Calculated properties

Crystal & Symmetry & Case & Theory & Calculated largest energy gap near the Fermi level [eV] & Calculated electronic gap between occupied and empty levels [eV] & net magnetic moment of the simulation cell (spin only) [μB] & Maximum atom-resolved spin moment [μB] \\
\hline
Na2LiRhH6 & Fm-3m & Pb substituting for Li, 1 in 4 & DD-r²SCANH & 1.003 & 0.000 & 1 & 0.238 \\